Calculated properties

| crystal | symmetry | case | functional | remark | result |
|---|---|---|---|---|---|
| one Bi atom on free-standing monolayer 1T-PtSe2 with one Se vacancy in the upper face | - | where it lands from above, in a periodic sheet of 47 atoms | HSE06+rVV10 on r²SCAN+rVV10 geometries | - | highest occupied molecular orbital (HOMO) energy with respect to the vacuum on the atom's side of the sheet -5.58 eV; lowest unoccupied molecular orbital (LUMO) energy with respect to the vacuum on the atom's side of the sheet -5.19 eV |
| a-SiO$_{2}$ with an OH site density of 4.1 sites/nm² | - | reaction O-H* + Mo(PhEt)2 → O-Mo(PhEt)(PhEt·H)* (Mo(PhEt)2 = bis(ethylbenzene)molybdenum), 1.45 nm² supercell | HSE06-D3(BJ)//r²SCAN+rVV10 | r2SCAN+rVV10 missed its lab check on barriers; a lower path may exist; an approximate top, which may be no true saddle; one patch of a glass that a learned potential made; the slab has a lower form | E$_{TS}$ − E$_{IS}$, with the adsorbed state as initial state (IS) 1.23 eV; transition-state level, with the zero of energy at the separated reactants -0.09 eV |
| gas-phase dissociative ionization e⁻ + MoOCl(NEt2) → MoOCl⁺ + NEt2 + 2 e⁻ | - | - | ωB97M-V//ωB97X-D3(BJ) | not checked against measurements; a ground state's spin is unsure | thermodynamic threshold (T = 0 K) 11.59 eV |
| gaseous GeH2(OtBu) | - | name: (tert-butoxo)dihydridogermanium | ωB97M-V//ωB97X-D3(BJ) | not checked against measurements | ionization energy (adiabatic) 6.95 eV |
| amorphous In-Ga-Zn oxide (In:Ga:Zn = 1:1:4) | - | O atom (bonded to 1 In, 1 Ga and 2 Zn; 2.82 Å from the defect) at an O vacancy (charge +2; the missing O was bonded to 1 In, 1 Ga and 1 Zn; nearest metals In at 2.2 Å, Zn at 2.3 Å, Ga at 2.8 Å, Zn at 3.1 Å and Zn at 3.4 Å) | r2SCAN | such values missed their lab check; a learned potential made the glass | ¹⁷O quadrupole coupling C_Q (eQV_zz/h) 3.20 MHz; quadrupolar asymmetry parameter η$_{Q}$ 0.46 |
| V$_{2}$B$_{3}$ | #63 | at the r2SCAN equilibrium geometry, lattice constants ordered c < a < b | PBEsol + Boltzmann transport with a constant mean free path | the same calculation in r2SCAN missed its lab check; the mean Hall coefficient's sign depends on the scattering that is assumed | normal Hall coefficient at 295 K (low field along a, negative for n-type conduction) 0.090 ×10⁻¹⁰ m³/C; ordinary Hall coefficient R$_{0}$ at 295 K in a weak field parallel to b (negative for electron-like carriers) 0.690 ×10⁻¹⁰ m³/C; initial slope dρ_H/dB of the ordinary Hall resistivity at 295 K for B ∥ c (negative if electron-like) 1.00 ×10⁻¹⁰ m³/C; direction-averaged ordinary low-field Hall coefficient R$_{H}$ at 295 K (negative for electrons) 0.594 ×10⁻¹⁰ m³/C |
| interstitial H in amorphous In-Ga oxide (In:Ga = 1:5) | - | charge -1, with H bonded to Ga at 1.57 Å, In at 2.08 Å, and 2.54 Å from the nearest O | r2SCAN | a learned potential made the glass; this method's wavenumbers just missed their lab check | largest harmonic wavenumber of the hydrogen vibrations 1874 cm^-1; Bader atomic charge of H -0.42 e |
| hydroxylated bixbyite Y$_{2}$O$_{3}$(111) (3.1 bridging OH/nm²) after adsorption of 3.1 HF/nm² | - | 1.94 nm² surface cell | r²SCAN+rVV10 | a rebuilt layer, which a real surface needn't reach | mean Bader charge before modification of surface Y bonded to 1 F of the added atoms 2.21 e; ⟨q$_{Bader}$⟩ after modification, surface Y coordinated by 1 added F 2.25 e; mean Y–O back-bond length before modification, for back bonds that stay intact, surface Y bonded to 1 of the added F 2.301 Å; mean bond distance from surface Y carrying 1 added F to its back-bonded O neighbors, intact bonds, after modification 2.333 Å |
| aqueous cleavage of the Si-Si bond of SiH-Si under the dimer of a nine-atom cage cut from Si(100) and capped with H (a cluster model of silicon) by F⁻ | - | 3 additional explicit water molecules, 1 M etchant, direct pathway without adduct formation | ωB97M-V/SMD//B3LYP-D4 | this method missed its lab check | ΔG of the reactant complex vs. separated reactants (25 °C) 31.3 kJ mol⁻¹; Gibbs free energy of the first transition state (Si-F bond formation and Si-Si bond cleavage) relative to the separated reactants at 25 °C 97.2 kJ mol⁻¹; ΔG of the intermediate vs. separated reactants (bond broken, new group bound to the center, 25 °C) 81.0 kJ mol⁻¹; Gibbs energy ΔG of transition state 2 (transfer of hydrogen) relative to the infinitely separated reactants at 25 °C 118.3 kJ mol⁻¹; ΔG of the product complex vs. separated reactants (25 °C) -22.5 kJ mol⁻¹ |
| gas-phase dissociative electron attachment e⁻ + ZrMeCl3 → ZrCl3 + CH3⁻ | - | - | r²SCAN-D4//ωB97X-D3(BJ) | not checked against measurements | thermodynamic threshold (T = 0 K) 2.98 eV |
| gaseous Si(SiCl3) | - | name: (trichlorosilyl)silicon | ωB97M-V//ωB97X-D3(BJ) | - | proportion of Si 3p character in the vertically ionised molecular orbital 86 %; proportion of Cl 3p character in the vertically ionised molecular orbital 8 %; fraction of the orbital vacated by vertical ionization not spanned by the occupied free-atom shells 6 %; RMS radius of the orbital vacated by vertical ionization 1.8 Å |
| isolated N adatom on Cu(111) | - | - | r²SCAN+rVV10 | this method missed its lab check on barriers | hopping barrier along the easiest diffusion direction 0.272 eV |
| gas-phase reaction Ru(thd)2(CO)2 + H2 → RuH(thd)(CO)2 + Hthd | - | thd: 2,2,6,6-tetramethyl-3,5-heptanedionato | transition-state theory on ωB97M(2)//PBE0-D3(BJ) | not checked against measurements; oxidative addition wasn't searched | log10 of the pseudo-first-order rate constant in s⁻¹ at 100 Pa of co-reactant and 200 °C -13.8; log10 of the pseudo-first-order rate constant in s⁻¹ at 100 Pa of co-reactant and 300 °C -10.6; log10 of the pseudo-first-order rate constant in s⁻¹ at 100 Pa of co-reactant and 400 °C -8.3 |
| 4H-SiC | - | F-vacancy pair (F$_\text{C}$–V$_\text{Si}$), on the hexagonal site of Si and the quasi-cubic site of C, magnetic moment 2 μB at charge +1 and 1 μB at charge 0, metastable configuration at charge 0 | r2SCAN | such energies were too low in their lab check | photon energy of vertical emission on electron capture at charge +1, if radiative 0.90 eV; vertical electron photoionization energy of the defect in charge state 0 1.53 eV; vertical optical emission energy, defect to valence band, charge 0 before capture 1.07 eV; vertical absorption energy for exciting a valence band electron to the defect at charge +1 1.70 eV |
| dissociation of adsorbed SiI$_{2}$OCH$_{3}$ into adsorbed CH$_{3}$O and SiI$_{2}$ on the Si-terminated NbSi$_{2}$(10$\bar{1}$2) surface | - | - | harmonic transition-state theory on RPBE//rev-vdW-DF2 | the surface itself rearranges | log10(k$_{rev}$/s⁻¹) at 300 °C, per site at unit coverages 10.3 |
| the gas-phase ion-pair formation e⁻ + TaF → Ta⁺ + F⁻ + e⁻ | - | - | r²SCAN-D4//ωB97X-D3(BJ) | not checked against measurements; an atom's spin-orbit lowering may be too small | thermodynamic threshold (T = 0 K) 9.99 eV |
| Zn at the Σ3 (112)[1$\bar{1}$0] coherent twin boundary in bcc Mo | - | replacing Mo, 1.37 solute atoms per nm² | r²SCAN + Landauer transport | this method missed its lab check on pure metals' clean boundaries; may not be converged | excess specific resistance relative to the clean boundary 0.073 fΩ m²; AR 0.733 fΩ m²; mean reflection coefficient for electrons 46.8 %; areal Landauer conductance 0.6382 ×10¹⁵ S/m² |
| amorphous indium-zinc oxide (5:1 In:Zn) | - | O atom (bonded to 3 In and 1 Zn; 2.57 Å from the defect) at interstitial H (charge -1; as H on metal; nearest metals In at 1.9 Å, In at 1.9 Å, In at 2.1 Å, In at 3.0 Å and In at 3.2 Å) | r2SCAN | not checked against measurements; a learned potential made the glass; usually not the lowest form at this charge; without the cell's charged background, about 0.2 eV higher per unit of positive charge; with the core hole its sign may differ | initial-state O 1s core-level binding energy shift relative to the O average in the defect-free film 0.09 eV; initial-state O 1s core-level binding energy shift relative to the same atom in the defect-free structure -0.11 eV |
| amorphous 2:1:1 indium-gallium-zinc oxide | - | Ga atom (bonded to 4 O at 1.82 to 1.91 Å) (the lower in coupling of 2 such), defect-free, melt-quenched sample 1 | HSE06 on r²SCAN geometries | such values missed their lab check; a learned potential made the glass | ⁷¹Ga QCC (C_Q) 20.5 MHz |
| substrate-free 1L-GaS with one adsorbed S atom | - | - | dielectric-dependent range-separated hybrid r²SCAN | the same atoms are lower as another defect; such values missed their lab check | E(+1/0) - E$_{VBM}$ 0.71 eV; E$_{CBM}$ - E(+1/0) 3.59 eV; (+1/0) transition level referenced to vacuum -6.63 eV; E(0/−1) - E$_{VBM}$ 3.71 eV; E$_{CBM}$ - E(0/−1) 0.58 eV; (0/-1) transition level referenced to vacuum -3.63 eV |
| CH$_{2}$OH on Al/Ir-terminated IrAl(110) | - | - | r²SCAN+rVV10//rev-vdW-DF2 | the same calculation in rev-vdW-DF2 missed its lab check | formation energy relative to CH$_{4}$(g), H$_{2}$O(g) and H$_{2}$(g) 0.72 eV |
| bixbyite In$_{2}$O$_{3}$ | - | Zr-vacancy pair (Zr$_\text{In}$–V$_\text{In}$), charge -2, on the In site with 6 O at 2.18 Å and the In site with 6 O at 2.13 to 2.23 Å, atom: Zr with 6 O at 1.98 to 2.26 Å, part of the defect | HSE06 ΔSCF on r²SCAN geometries | such values missed their lab check, which had only other elements | Zr 3d XPS chemical shift vs. Zr on the In site (q = +1) -1.37 eV |
| AlAg$_{2}$Li | #225 | - | r2SCAN | not checked against measurements | open-sheet share of the Fermi surface area 87 %; closed hole pockets, proportion of FS area 13 % |
| α-GaN | - | Rh-on-Ga substitution, defect charge of +2 | HSE06 | from a small supercell, whose images affect the defect strongly | on-site spring constant k$_{min}$ of rhodium in the most compliant direction 19.8 eV/Å²; on-site IFC of Rh (intermediate axis) 22.4 eV/Å²; Rh self-force constant along the stiffest principal axis 22.4 eV/Å² |